Computed values

carbon at an interstitial site near the interface of nitrided SiO$_{2}$ with the polar basal faces of 4H-SiC, 5.9 Å into the 4H-SiC from interface 1, the Si face, (0001), of 4H-SiC against nitrided SiO2, bonded to 1 C + 2 Si at charge +2, bonded to 1 C + 3 Si at charge -2 | HSE06 (remark: one site in one model) | total spin magnetization in charge state +1 1 μB | shortest bond distance from the C atom, to a neighboring C, charge state +1 1.309 angstrom | IAO charge on the carbon atom (q = +1) -0.43 e | largest atomic Hirshfeld spin population, on C, charge state +1 0.31 μB
bare AlN(10-10), band of the symmetric Si-C stretch of CH3 bonded to Si (mixed with the Al-N stretch of N bonded to three Al and Si; skeletal bend at Al bonded to four N; the higher in wavenumber of 2 such; one mode per cell) at the reacting site after the step SiMe3(NMe2) → SiMe3* + NMe2*, 0.9 nm² cell | PBEsol (remark: not checked against measurements; the product may have lower forms; less sure, as it couples to atoms that were held; rough, from few k-points) | total in-plane IR intensity per cell (both components added) 260 km/mol